DFT results

[r2SCAN] 4H-SiC (P63mc), N on C's site next to a vacancy of Si, on the hexagonal site of C and the quasi-cubic site of Si, net spin 2 μB at charge -1 and 1 μB at charge -2 (remark: this method missed its lab check): (-2/-1) level relative to the valence band maximum = 1.95 eV, (-2/-1) level's depth below the conduction band minimum = 0.66 eV
[harmonic transition-state theory on RPBE//rev-vdW-DF2] the reaction HCN* → CH* + N* on Si-terminated tetragonal WSi2(112) precovered with 12.1 N per nm², 1.24 nm² cell (remark: the surface itself rearranges; the layer rearranges into a lower form than its reference; the layer has a lower arrangement that the search missed; the barrier may be too high, as the path starts above the reactants' lowest state; the saddle has no imaginary mode on a rigid slab; counts from the reactant's rearranged layer; the top may be too high, as its layer is in a higher form than the reactant's; may include a further rebuilding of the surface; a lower path, on which other bonds change too, may exist; the barrier may be too low, as DFT didn't follow the whole path): log₁₀ of the forward rate constant kf (s⁻¹) at 200 °C = -9.6, log₁₀ of the forward rate constant kf (s⁻¹) at 300 °C = -5.7, log₁₀ of the forward rate constant kf (s⁻¹) at 400 °C = -2.9
[PBEsol on HSE06 geometries] ordered Hf0.5Zr0.5O2 (Pc), Ga-Al pair (Ga_Hf–Al_Hf), polar orthorhombic phase, Hf and Zr in alternate (001) planes, charge -1, spin 1/2, about C1 symmetry, nucleus: Zr with 7 O at 2.02 to 2.31 Å, 2.22 Å from the atom with the most spin (remark: this charge is never the stable one): Voronoi spin population of the atom = -0.006 electrons
[r2SCAN-D4//ωB97X-D3(BJ)] gas-phase oxygen transfer Ir(acac)(cod) + N2O → IrO(acac)(cod) + N2, acac: acetylacetonate, cod: 1,5-cyclooctadiene (remark: the same calculation in ωB97M-V missed its lab check on transition metals' reaction enthalpies; strong spin-orbit coupling is left out): enthalpy change of the reaction at 298 K = -22.3 kJ/mol